Cs₂KCo₃Se₆ (C2/m) was studied in hybrid DFT (HSE06), where its lowest optical phonon at the zone centre (negative if imaginary) equals 49.96 cm⁻¹.

Ti₅MoCN₅ (P3m1) was studied in SevenNet-0 (machine-learned potential), where its lowest optical phonon at the zone centre (negative if imaginary) equals 67.09 cm⁻¹.

WZn₂Ag (P4/mmm) was studied in PET-MAD-S 1.6 (machine-learned potential), where its lowest optical phonon at the zone centre (negative if imaginary) equals 69.98 cm⁻¹.

Mg₂ScNi₃ (P4/mmm) was studied in DFT (PBEsol), where its lowest optical phonon at the zone centre (negative if imaginary) equals 112.6 cm⁻¹.

Within optPBE-vdW, InSn (P4/mmm) (-1% uniaxial strain along [100]) (remark: doubtful: the k-mesh, or the interpolation on it, may be too coarse) is found to have a lowest optical phonon at the zone centre (negative if imaginary) of 24.18 cm⁻¹.

Within DFT (PBEsol), GaAlAsSb (Pmc2₁) is found to have a lowest optical phonon at the zone centre (negative if imaginary) of 46.75 cm⁻¹.

L12 MnNi₃ (Pm3̄m) (under biaxial strain of +0.8% in the (001) plane) was studied in HSE12s (remark: doubtful: the cell isn't fully relaxed), where its lowest optical phonon at the zone centre (negative if imaginary) equals 184.4 cm⁻¹.

CsCl-type RhAl (under biaxial strain of -1% in the (111) plane) was studied in optPBE-vdW, where its lowest optical phonon at the zone centre (negative if imaginary) equals 258.8 cm⁻¹.

h-BN (P63/mmc) was studied in r2SCAN+rVV10, where its lowest optical phonon at the zone centre (negative if imaginary) equals 53.70 cm⁻¹.

Within r2SCAN+rVV10, Sn3Ge3Se2Te4 (Cm) (at 3 GPa) is found to have a lowest optical phonon at the zone centre (negative if imaginary) of 46.69 cm⁻¹.

Within rVV10, GeSc₂Se₄ (R3m) is found to have a lowest optical phonon at the zone centre (negative if imaginary) of 29.56 cm⁻¹.

Within SevenNet-l3i5 (machine-learned potential), SrMgAgSn₂ (I4̄m2) (+3% [001] uniaxial strain, lateral dimensions fixed) is found to have a lowest optical phonon at the zone centre (negative if imaginary) of 18.76 cm⁻¹.

FePd₂Cu (P4/mmm) (+1.5% [001] uniaxial strain) was studied in DFT (r2SCAN), where its lowest optical phonon at the zone centre (negative if imaginary) equals 101.1 cm⁻¹.

FrRb₂Ag₃As₂ (R3̄m) was studied in DFT (PBEsol), where its lowest optical phonon at the zone centre (negative if imaginary) equals 41.64 cm⁻¹.

Zr₂SSeTe₂ (P3m1) was studied in r2SCAN+D3(BJ), where its lowest optical phonon at the zone centre (negative if imaginary) equals 20.78 cm⁻¹.

ε-InSe (P-6m2) was studied in DFT (LDA), where its lowest optical phonon at the zone centre (negative if imaginary) equals 18.04 cm⁻¹.